We ran r2SCAN on AgAuS (P2_1/m) and found that its r2SCAN gap without the coupling is 0.48 eV.
When AgTaWO6 (P-31c) is calculated with r2SCAN, the r2SCAN gap without the coupling is 1.95 eV.
When Cs2AuBr7 (I4/mmm) is calculated with r2SCAN, the r2SCAN gap without the coupling is 1.37 eV.
When SrAcAsSe (R3m) is calculated with r2SCAN, the r2SCAN gap without the coupling is 1.25 eV.
We ran r2SCAN on silver tetraiodozincate (I-42m) and found that its r2SCAN gap without the coupling is 2.55 eV.
We ran r2SCAN on cesium chlorate (R3m) and found that its r2SCAN gap without the coupling is 5.79 eV.
When C5H4O4 (Cmcm) is calculated with r2SCAN, the r2SCAN gap without the coupling is 4.55 eV.
When YScGe2O7 (C2) is calculated with r2SCAN, the r2SCAN gap without the coupling is 4.82 eV.
We ran r2SCAN on CuAlSe2 (P42/m) and found that its r2SCAN gap without the coupling is 2.57 eV. Experimentally, CuAlSe2 (I-42d) has a band gap of 2.67 eV (direct).
When CPONCl2 (P2_1/c) is calculated with r2SCAN, the r2SCAN gap without the coupling is 4.02 eV.
When KTlPtF6 (P-31c) is calculated with r2SCAN, the r2SCAN gap without the coupling is 2.82 eV.
When CaCeNb2O8 (I-4) is calculated with r2SCAN, the r2SCAN gap without the coupling is 1.91 eV.
When Ba2OS (Pmn2_1) is calculated with r2SCAN, the r2SCAN gap without the coupling is 2.60 eV.
We ran r2SCAN on pyrite-type SiN2 and found that its r2SCAN gap without the coupling is 5.75 eV.
When K2CeMgTe4 (P2/m) is calculated with r2SCAN, the r2SCAN gap without the coupling is 0.66 eV.
When Rb4PdAs2S8 (P-1) is calculated with r2SCAN, the r2SCAN gap without the coupling is 1.92 eV.